DFT results

HSE06 gives the tetragonal RbMnSe₂ (100) surface (I-4m2) (5.9 Å slab) an electron work function of 4.10 eV.